r2SCAN+rVV10 gives tetragonal Fr<sub>2</sub>InCl<sub>4</sub> in I4/mmm, tetragonal an E<sub>f</sub> of -1.86 eV/atom.